PbInNbS2 in Amm2 / r²SCAN with spin-orbit coupling / mean spin-splitting energy ⟨ΔE⟩ at EF (r²SCAN) 42 meV
Zr2Te5S in Pm / r²SCAN with spin-orbit coupling / mean spin-splitting energy ⟨ΔE⟩ at EF (r²SCAN) 50 meV